Calculated properties

- vacancy of Cl in free-standing monolayer ZrNCl (β): rev-vdW-DF2 (remark: a shallow level, mostly set by the cell's size; depends on the cell's size; such values missed their lab check) (+1/0) donor level above the valence band 1.57 eV, (+1/0) donor level below the conduction band 0.34 eV, vacuum-aligned ε(+1/0) -5.30 eV
- 2H-MoSe2, C replacing Mo: r2SCAN+rVV10 with HSE06 band edges (remark: a charge may not be stable) (-1/-2) double acceptor level above the valence band 1.12 eV, (-1/-2) double acceptor level below the conduction band 0.27 eV
- Ge adatom defect in free-standing monolayer WS2 (2H phase): dielectric-dependent range-separated hybrid r2SCAN (remark: such values missed their lab check) (+2/+1) double donor level above the valence band 0.26 eV, (+2/+1) double donor level below the conduction band 2.67 eV, vacuum-aligned ε(+2/+1) -6.17 eV, (+1/0) donor level above the valence band 1.20 eV, (+1/0) donor level below the conduction band 1.72 eV, vacuum-aligned ε(+1/0) -5.23 eV
- α-quartz SiO2 [P3221], interstitial N, net spin 1 μB at charge 0 and 0 μB at charge -1: DFT-r2SCAN (remark: this method missed its lab check) (0/-1) acceptor level above the valence band 3.98 eV, (0/-1) acceptor level below the conduction band 2.63 eV
- Ge-I, substitutional Ti, net spin 0 μB at charge 0 and 1 μB at charge -1: DFT-HSE06 (0/-1) acceptor level above the valence band 0.37 eV, (0/-1) acceptor level below the conduction band 0.42 eV [experiment: Ge (Fd-3m): defect level above the valence band = 0.028 eV (for Ti, single acceptor, 0/-, substitutional, corrected for Poole-Frenkel effect, DLTS)]
- 4H-SiC, Mn replacing Si, in its lowest form at each charge: DFT-r2SCAN (remark: its two charges lie on unlike sites or axes; not checked against measurements) (0/-1) acceptor level above the valence band 1.56 eV, pressure coefficient of the energy separation from the VBM up to the (0/-1) level 12 meV/GPa, pressure coefficient of the energy separation from the (0/-1) level up to the CBM -10 meV/GPa
- interstitial selenium embedded within a suspended 2H-phase WSe2 monolayer subjected to 2% equibiaxial tension: rev-vdW-DF2 (remark: such values missed their lab check) (+2/+1) double donor level above the valence band -0.40 eV, (+2/+1) double donor level below the conduction band 1.76 eV, vacuum-aligned ε(+2/+1) -5.80 eV
- alpha-Al2O3, interstitial Al, in its lowest form at each charge: DFT-HSE06 (remark: not checked against measurements) (+3/+1) transition level above the valence band 6.55 eV, pressure coefficient of the energy separation from the VBM up to the (+3/+1) level 26 meV/GPa, pressure coefficient of the energy separation from the (+3/+1) level up to the CBM 25 meV/GPa